First-principles data

Q: What does mBEEF give for Ta$_3$MoGa$_2$C$_2$ (space group P3m1, trigonal)?
A: The mean density of states in a window of roughly ±0.4 eV centred on E$_F$ is 0.402 states/eV per atom.

Task: estimate the DFT (r2SCAN) result for K$_7$NbAs$_4$ (space group Pmn2$_1$, orthorhombic).
Answer: formation energy from the elements -0.64 eV atom⁻¹

Task: estimate the HSE12s result for the (11$\bar{2}$0) surface of Mo$_2$CoNiSi$_2$ (space group R3m, rhombohedral) (film thickness 3.9 Å).
Answer: mean density of states in a window of roughly ±0.2 eV centred on E$_F$ 0.538 states/eV per atom

Task: estimate the DFT (r2SCAN) result for the (010) surface of SrPb4Se5 (space group Immm) (9.2 Å film).
Answer: average nearest-neighbor distance ⟨d$_{NN}$⟩ 3.013 angstrom, slab thickness d between the centres of the outermost atoms 6.152 angstrom and min. internuclear distance 2.958 angstrom

Q: What does HSEsol give for a (0001) film of NbCo3 (about 14 Å thick, with Rh for the outermost Co)?
A: The computed band-gap energy is 0.00 eV.

Task: estimate the DFT (r2SCAN) result for the (101) surface of MnCo$_3$Al$_2$ (space group P4/mmm, tetragonal) (film thickness 5.4 Å) (remark: doubtful).
Answer: work function φ 4.07 eV

Task: estimate the DFT (r2SCAN) result for a neutral Au vacancy defect in ZrCo$_4$Au (space group F$\bar{4}$3m, cubic) (24-atom supercell) (remark: doubtful).
Answer: total magnetic moment per cell 23.67 μB

Q: What does DFT (LDA) give for a (001) film of CaInF6 (about 13 Å thick, with Cl for the outermost F)?
A: The mean density of states in a window of roughly ±0.2 eV centred on E$_F$ is 1.860 states/eV per atom.

Q: What does hybrid DFT (HSE06) give for the (010) surface of La3Rh2In3 (space group C2/m) (11.9 Å film)?
A: The computed band-gap energy is 0.00 eV.

Q: What does SG4 give for Rb$_3$TcO$_4$ (space group I$\bar{4}$2m, tetragonal)?
A: The effective mass of electrons is 1.54 m_0.

Q: What does BLYP give for a Cd-for-Lu substitution in C-type lutetium pyrosilicate (1/6 substitution) (remark: doubtful: it includes the strain energy of another functional's geometry)?
A: The substitution energy is 8.31 eV.

Task: estimate the PBEsol+U result for the (010) surface of Sc$_2$MnNiO$_6$ (space group P2$_1$/c, monoclinic) (film thickness 10.7 Å) (remark: not the ground state; doubtful: it includes the strain energy of another functional's geometry).
Answer: surface energy 1.76 J m-2

Q: What does PBEsol+D3(BJ) give for a neutral I vacancy defect (site 2 of 3) in N$_2$H$_3$I$_3$ (space group P2$_1$/m, monoclinic) (32-atom supercell)?
A: The total magnetic moment per cell is 1 μB and the maximum spin magnetic moment on a single atom is 0.525 μB.

Q: What does DFT (r2SCAN) give for a neutral Hf-on-Ba antisite (6-fold site) in Ba2HfS4 (space group P21/m) (28-atom cell, from the pure elements)?
A: The ΔE$_f$ is 4.55 eV.

Task: estimate the BEEF-vdW result for the (11$\bar{2}$0) surface of BaIr$_2$PdGa$_4$ (space group R$\bar{3}$m, rhombohedral) (film thickness 8.5 Å) (remark: doubtful: it includes the strain energy of another functional's geometry).
Answer: surface energy 0.96 J m-2

Q: What does PET-MAD-S 1.6 (machine-learned potential) give for BeZnGe$_2$As$_4$ (space group C2, monoclinic)?
A: The bulk modulus B is 68 GPa.

Task: estimate the r²SCAN+rVV10 result for Sr$_2$Mg$_2$GaSn (space group P2$_1$/m, monoclinic).
Answer: formation energy from the elements -0.53 eV atom⁻¹

Task: estimate the hybrid DFT (HSE06) result for V$_3$Co$_7$ (space group C2/m, monoclinic).
Answer: computed band-gap energy 0.00 eV

Task: estimate the DFT (r2SCAN) result for a neutral Ni vacancy in Ni4CuIn (space group F-43m) (24-atom cell).
Answer: mean density of states in a window of roughly ±0.4 eV centred on E$_F$ 0.810 states/eV per atom, spin polarization near E$_F$ -30.91 % and maximum spin magnetic moment on a single atom 0.504 μB

Task: estimate the DFT (r2SCAN) result for the (10$\bar{1}$1) surface of Ir$_3$Sn$_4$ (space group R$\bar{3}$m, rhombohedral) (film thickness 3.6 Å).
Answer: work function φ 4.38 eV

Task: estimate the DFT (r2SCAN) result for SrRuOsO$_6$ (space group P312, trigonal) (remark: doubtful: the gap is so narrow that the bands may be crossed or inverted).
Answer: computed smallest valence-to-conduction band gap at the same k-point 0.048 eV

Task: estimate the hybrid DFT (HSE06) result for the (001) surface of cesium bromodiiodide (space group Pnma, orthorhombic) (film thickness 14.5 Å).
Answer: surface energy 0.06 J m-2

Q: What does optB86b-vdW give for Ti$_4$C$_2$SbP (space group P$\bar{6}$m2, hexagonal)?
A: The mean density of states in a window of roughly ±0.4 eV centred on E$_F$ is 0.518 states/eV per atom.

Task: estimate the r²SCAN+SOC result for a neutral Mg vacancy defect (site 2 of 2) in Mg$_2$RhBiO$_6$ (space group R3, rhombohedral) (40 atoms per supercell, pure elements as reference) (remark: doubtful: it includes the strain energy of another functional's geometry).
Answer: ΔE$_f$ 7.16 eV